{"compound": "FeCoSb4", "space_group": "#10", "method": "HSEsol", "density of electronic states g(E) within roughly 0.2 eV on either side of the Fermi level [states/eV per atom]": 0.113, "electron spin polarization in an energy window around E_F [%]": 20.73, "maximum local spin moment [Bohr magnetons]": 1.294}
{"compound": "YCuIn(10-10)", "space_group": "#189", "system": "12.9 Å film", "method": "GGA-PBEsol", "density of electronic states g(E) within roughly 0.2 eV on either side of the Fermi level [states/eV per atom]": 0.714}
{"compound": "Y2ScAu2(100)", "space_group": "#127", "system": "11.9 Å film", "method": "r²SCAN", "density of electronic states g(E) within roughly 0.2 eV on either side of the Fermi level [states/eV per atom]": 1.014}
{"compound": "La5Ag4Cu", "space_group": "#123", "method": "r2SCAN+rVV10", "density of electronic states g(E) within roughly 0.2 eV on either side of the Fermi level [states/eV per atom]": 0.885}